First-principles data

r2SCAN meta-GGA predicts that Fe<sub>2</sub>Co<sub>5</sub> (space group I4/mmm) has a density of states within about 0.2 eV of the Fermi energy of 0.767 states/eV per atom, a spin polarisation in the vicinity of the Fermi level of -63.83 % and a largest local magnetic moment (spin contribution) of 2.861 μ_B.
r²SCAN+rVV10 gives PtPb4C4Sn (space group P3m1) a density of states within about 0.2 eV of the Fermi energy of 0.458 states/eV per atom.
DFT-LDA predicts that Ge<sub>2</sub>Ga<sub>2</sub>Se<sub>5</sub> (space group P-3m1) (at 4 GPa) has a density of states within about 0.2 eV of the Fermi energy of 0.204 states/eV per atom.
MS2 gives TaMo<sub>3</sub>As<sub>4</sub> (space group P-6m2) ([0001] axis strained uniaxially by +2%) a density of states within about 0.2 eV of the Fermi energy of 0.359 states/eV per atom.
r2SCAN meta-GGA gives TiTaC<sub>2</sub> (space group C2/m) ([001] axis strained uniaxially by +2.25%) a density of states within about 0.2 eV of the Fermi energy of 0.275 states/eV per atom, a strain-induced change in total energy of 8.479 meV per atom and a uniaxial normal stress (compression negative) of 11.35 GPa.
r2SCAN meta-GGA gives orthorhombic PdSn (+1% biaxial strain parallel to (100)) a density of states within about 0.2 eV of the Fermi energy of 0.239 states/eV per atom and an average in-plane normal stress (+ tensile, − compressive) of 0.924 GPa.
GGA-PBE gives PtNi<sub>3</sub> (space group P2/m) (at 4 GPa) a density of states within about 0.2 eV of the Fermi energy of 1.388 states/eV per atom, a mean Fermi speed of 2.779 10⁵ m/s, a spin polarisation in the vicinity of the Fermi level of -54.33 % and a largest local magnetic moment (spin contribution) of 0.687 μ_B.
GGA-PBEsol gives Pd<sub>3</sub>Cu<sub>3</sub>Ge<sub>2</sub> (space group R-3m) (at 4 GPa) a density of states within about 0.2 eV of the Fermi energy of 0.351 states/eV per atom.